First-principles data

hydroxylated (101) face of α-cristobalite SiO2 with 4.9 OH nm⁻² present as single silanols, band of the O-H stretch of hydrogen-bonded OH bonded to Si (one mode per cell) at the reacting site before the step O-HfCl2(OH)* + H2O → O-HfCl(OH)2* + HCl (earlier: HfCl4 binds at O-H and loses Cl as HCl, then H2O replaces the grafted group's Cl with OH, releasing HCl), 1.6 nm² cell
functional: DFT-PBEsol
mean length of the stretching bonds: 1.000 Å